{"compound": "Ag2Cu2AlInGa2Se4Te4", "space_group": "C2", "system": "-1% biaxial strain in the (100) plane", "method": "DFT-PBEsol", "calculated minimum direct energy gap [eV]": 0.166}
{"compound": "InSeBr", "space_group": "P3m1, trigonal", "method": "HSEsol", "electron effective mass m* [m_e]": 0.20}
{"compound": "NbPt", "space_group": "Pm-3m, cubic", "method": "r2SCAN-L", "formation energy per atom [eV atom⁻¹]": -0.26}
{"compound": "ScSiGe", "space_group": "Cmcm, orthorhombic", "method": "WC", "remark": "doubtful: it includes the strain energy of another functional's geometry", "formation energy per atom [eV atom⁻¹]": -0.51}
{"compound": "FeCoPt5", "space_group": "R3m, rhombohedral", "system": "+0.5% strain applied along the [0001] axis", "method": "optPBE-vdW", "N(E) within ~0.2 eV of EF [states/eV per atom]": 1.016, "spin polarisation near the Fermi level [%]": -21.23, "maximum atom-resolved spin moment [μ_B]": 2.893}
{"compound": "Hf2Zr2C3O", "space_group": "R-3m", "system": "at 15 GPa", "method": "PET-OMAD-S (machine-learned potential)", "V/N [A^3/atom]": 11.5}
{"compound": "Zr6Co4AgAu", "space_group": "I4/mmm, tetragonal", "system": "+1% strain applied along the [001] axis", "method": "vdW-DF-cx", "N(E) within ~0.4 eV of EF [states/eV per atom]": 1.144}
{"compound": "MgPtNiIn", "space_group": "F-43m, cubic", "system": "pressurized to 8 GPa", "method": "PBEsol+DMFT", "largest lasting magnetic moment of any d shell in the paramagnetic regime [μ_B]": 0.108, "maximum instantaneous local moment of a d shell [μ_B]": 0.911, "ratio of the quasiparticle effective mass to the band mass": 1.243}